Relaxed structures from a DFT study of the gas-phase addition MoO2(acac)2 + CH3OH → MoO(CH3O)(acac)2(OH); acac: acetylacetonate

They can include metastable forms and fragments. Learned potentials proposed many of the starting structures.

A free molecule (11 C, 18 H, 1 Mo and 7 O atoms, singlet), relaxed in ωB97X-D3(BJ):
37
pbc="F F F"
Mo -1.551 -0.27 0.426
C 0.106 3.721 -0.49
H 0.592 3.763 0.497
H -0.817 4.316 -0.423
H 0.771 4.158 -1.247
C -0.254 2.29 -0.797
O -1.051 1.746 0.043
C 0.257 1.659 -1.932
H 0.943 2.212 -2.572
C -0.177 0.38 -2.347
C 0.315 -0.197 -3.65
H 0.899 -1.104 -3.425
H -0.548 -0.509 -4.257
H 0.938 0.507 -4.218
O -0.992 -0.333 -1.697
C 1.631 1.007 1.901
H 2.075 1.482 1.012
H 2.35 1.03 2.731
H 0.735 1.586 2.177
C 1.207 -0.393 1.554
O 0.411 -0.478 0.503
C 1.659 -1.48 2.244
H 2.389 -1.297 3.035
C 1.31 -2.874 1.994
C 2.156 -3.9 2.721
H 3.215 -3.784 2.442
H 2.085 -3.739 3.809
H 1.813 -4.913 2.474
O 0.4 -3.271 1.26
C -3.739 0.679 -1.419
H -4.81 0.89 -1.279
H -3.604 -0.055 -2.228
H -3.215 1.611 -1.686
O -3.217 0.178 -0.211
O -1.695 -2.078 0.342
H -0.895 -2.603 0.668
O -1.69 0.066 2.046

The reactants' complex (11 C, 18 H, 1 Mo and 7 O atoms, singlet), relaxed in ωB97X-D3(BJ):
37
pbc="F F F"
Mo -1.362 0.212 1.125
C 0.959 -1.415 -2.384
H 0.302 -1.06 -3.196
H 1.314 -2.425 -2.631
H 1.802 -0.719 -2.285
C 0.128 -1.395 -1.131
O 0.148 -0.353 -0.435
C -0.643 -2.551 -0.79
H -0.612 -3.406 -1.466
C -1.321 -2.689 0.401
C -1.989 -3.978 0.785
H -1.573 -4.327 1.742
H -3.063 -3.79 0.944
H -1.861 -4.755 0.02
O -1.43 -1.758 1.309
C 0.826 3.845 0.242
H 0.599 3.761 -0.832
H 0.092 4.539 0.678
H 1.839 4.246 0.375
C 0.662 2.493 0.878
O -0.525 1.999 0.753
C 1.711 1.874 1.537
H 2.671 2.387 1.582
C 1.571 0.631 2.206
C 2.733 0.053 2.971
H 3.611 0.712 2.969
H 3 -0.916 2.522
H 2.416 -0.143 4.006
O 0.508 -0.041 2.215
O -2.492 0.335 -0.118
O -2.19 0.592 2.521
C -1.107 1.608 -2.881
H -0.261 1.597 -2.169
H -0.715 1.81 -3.89
H -1.785 2.435 -2.602
O -1.777 0.361 -2.921
H -2.186 0.233 -2.051

A free molecule (11 C, 18 H, 1 Mo and 7 O atoms, singlet), relaxed in ωB97X-V:
37
pbc="F F F"
Mo -1.565 -0.259 0.434
C 0.087 3.739 -0.5
H 0.578 3.786 0.486
H -0.843 4.325 -0.426
H 0.744 4.183 -1.261
C -0.26 2.304 -0.805
O -1.053 1.754 0.038
C 0.255 1.673 -1.939
H 0.936 2.23 -2.585
C -0.167 0.385 -2.344
C 0.326 -0.2 -3.643
H 0.911 -1.106 -3.413
H -0.538 -0.516 -4.248
H 0.948 0.502 -4.216
O -0.974 -0.33 -1.684
C 1.668 1.001 1.912
H 2.102 1.47 1.013
H 2.406 1.013 2.727
H 0.786 1.594 2.208
C 1.218 -0.394 1.572
O 0.4 -0.468 0.537
C 1.674 -1.49 2.251
H 2.421 -1.316 3.03
C 1.308 -2.879 2.001
C 2.149 -3.918 2.715
H 3.208 -3.812 2.427
H 2.089 -3.763 3.805
H 1.792 -4.926 2.464
O 0.386 -3.266 1.275
C -3.757 0.667 -1.441
H -4.836 0.843 -1.301
H -3.598 -0.059 -2.254
H -3.264 1.62 -1.702
O -3.221 0.179 -0.232
O -1.699 -2.066 0.362
H -0.896 -2.593 0.69
O -1.725 0.091 2.049
